Calculated properties

individual Nb adatom on the bare Ta-terminated (0001) face of θ-phase TaN; rev-vdW-DF2 (remark: the same calculation in r2SCAN+rVV10 missed its lab check on barriers); lowest-barrier direction's hop activation energy 0.142 eV
a single Cu adatom on Ru(0001) with Mg in a quarter of its top layer; r2SCAN+rVV10 (remark: not checked against measurements; the slab's magnetism may be an artefact; the added element's arrangement is assumed); lowest-barrier direction's hop activation energy 0.661 eV
single Mo adatom on the Pt(111) surface; PBEsol (remark: the same calculation in r2SCAN+rVV10 missed its lab check on barriers); lowest-barrier direction's hop activation energy 0.427 eV
single cobalt adatom on molybdenum (110) subjected to 1.5% in-plane biaxial compression; r2SCAN+rVV10 (remark: not checked against measurements; functionals disagree on its spin); lowest-barrier direction's hop activation energy 0.371 eV
a single Ru adatom on Cu(111) with a quarter monolayer of O; r2SCAN+rVV10 (remark: not checked against measurements; the adatom is metastable, as it's lower once it enters or rearranges the surface; a lower route may have been missed; the added element's arrangement is assumed); lowest-barrier direction's hop activation energy 1.304 eV
a single Mo adatom on Ta(110) with Ru in a quarter of its top layer; RPBE (remark: not checked against measurements; the added element's arrangement is assumed); lowest-barrier direction's hop activation energy 1.257 eV; E_a for exchange with a surface atom 1.083 eV
a single Mo adatom on W(110) with Au in a quarter of its top layer; PBEsol (remark: not checked against measurements; the added element's arrangement is assumed); lowest-barrier direction's hop activation energy 1.611 eV; E_a for exchange with a surface atom 0.985 eV
Ta/β-Mo2N(001) (single adatom, clean surface); r2SCAN+rVV10 (remark: this method missed its lab check on barriers; the adatom is metastable, as it's lower once it enters or rearranges the surface; the slab's magnetism may be an artefact); lowest-barrier direction's hop activation energy 1.001 eV
a single In adatom on Si(111), with one H on each top Si atom; PBEsol (remark: the same calculation in r2SCAN+rVV10 missed its lab check on barriers; a lower site between the capping atoms may have been missed); lowest-barrier direction's hop activation energy 0.112 eV
single Mo adatom on the Co(0001) surface whose outermost layer is one-quarter In; RPBE (remark: not checked against measurements; the adatom is metastable, as it's lower once it enters or rearranges the surface; the added element's arrangement is assumed); lowest-barrier direction's hop activation energy 0.924 eV; E_a for exchange with a surface atom 1.204 eV
single W adatom on the Au(111) surface; r2SCAN+rVV10 (remark: this method missed its lab check on barriers; the adatom is metastable, as it's lower once it enters or rearranges the surface); lowest-barrier direction's hop activation energy 0.060 eV; E_a for exchange with a surface atom 0.273 eV
a single Pt adatom on Ti(0001); r2SCAN+rVV10 (remark: this method missed its lab check on barriers); lowest-barrier direction's hop activation energy 0.186 eV
one adsorbed Rh atom on the bare (10-10) surface of AlN; PBEsol (remark: the same calculation in r2SCAN+rVV10 missed its lab check on barriers); lowest-barrier direction's hop activation energy 0.637 eV; adatom migration barrier for hopping in the second most favorable direction 1.332 eV
a single Si adatom on monolayer MoS2; rev-vdW-DF2 (remark: the same calculation in r2SCAN+rVV10 missed its lab check on barriers; the search for paths was incomplete; a saddle lies slightly off the traced path; assumes that the spin changes freely along the path; functionals disagree on its spin); lowest-barrier direction's hop activation energy 0.203 eV
isolated C atom on a single WSe2 layer; rev-vdW-DF2 (remark: the same calculation in r2SCAN+rVV10 missed its lab check on barriers; the adatom is metastable, as it's lower once it enters or rearranges the surface; it may sink or react before it hops); lowest-barrier direction's hop activation energy 2.603 eV
a single Pd adatom on Pd(100); r2SCAN+rVV10 (remark: this method missed its lab check on barriers; the slab's magnetism may be an artefact); lowest-barrier direction's hop activation energy 0.818 eV; E_a for exchange with a surface atom 1.001 eV